Al2BiP (aluminum bismuth phosphide) (No. 122), (211) face | r2SCAN+rVV10 | surface energy: 0.87 J/m2
MoMnC (molybdenum manganese carbide) (No. 14), (10-1) face | PBEsol | surface energy: 2.74 J/m2
BaCoZnAs2 (barium cobalt zinc arsenide) (No. 119), (105) face | PBEsol | surface energy: 0.68 J/m2
α-lithium aluminum hydride (No. 14), (11-1) face | r2SCAN (remark: perhaps lowered by a distortion) | surface energy: 0.22 J/m2
Fe7B3 (iron boride) (No. 186), (10-11) face | PBEsol | surface energy: 3.03 J/m2
Ti4CoC2 (titanium cobalt carbide) (No. 63), (011) face | r2SCAN | surface energy: 2.48 J/m2
NaNbN2 (sodium niobium nitride) (No. 166), (10-17) face | r2SCAN | surface energy: 0.92 J/m2
Mn-Zn-Ga compound Mn4ZnGa (No. 156), (0001) face | r2SCAN | surface energy: 1.58 J/m2
Mn3SbAs (P3m1), (10-10) surface | r2SCAN+rVV10 (remark: perhaps lowered by a distortion) | surface energy: 0.89 J/m2
BaMnNaO6Ru (No. 216), (110) face | r2SCAN | surface energy: 0.86 J/m2
Y2CrZrO6 (P21/c), (010) surface | r2SCAN | surface energy: 1.07 J/m2
LiGaBr4 (P21/c), (110) surface | r2SCAN+rVV10 | surface energy: 0.15 J/m2